H/Si(100)-(2×1) (1 ML, one H per dimer atom), surface Si atom (bonded to H and 2 Si, and to N of the adsorbate; 0.1 Å above the adsorbate-free surface's top heavy atom) beside reacted Co(CO)3(NO) (inserted into a surface Si-Si bond), adsorbed at an areal density of 0.85/nm²; r2SCAN ΔSCF on r2SCAN+rVV10 geometries (remark: its lab check passed, but had no case like this; other products may be lower); Si 2p3/2 BE (vs. E_vac of the adsorbate-free surface, one-point calibration to experiment) 104.63 eV; binding energy offset of the silicon 2p3/2 photoemission peak from the substrate's own peak 0.78 eV; ΔBE_initial(Si 2p3/2) vs. substrate peak 0.32 eV; relaxation contribution to the Si 2p3/2 chemical shift with respect to the substrate peak 0.46 eV